{"compound": "Si(OSiH3)2Cl–OSiH3 + H2O (aqueous Si–O cleavage assisted by H3PO4, SiO2 cluster model)", "system": "3 extra explicit H2O, [etchant] = 1 M, associative pathway", "method": "PBE0-D3(BJ)/SMD//B3LYP-D4", "remark": "this method missed its lab check; a structure keeps a stray imaginary mode", "Gibbs free energy of the first intermediate (adduct) relative to the separated reactants at 25 °C [kJ mol⁻¹]": 45.6}